Computed values

At the HSE06@PBE level, a nanosheet of tetragonal bismuth oxychloride in #129 (2 ML) shows an electron affinity (EA) of 4.54 eV.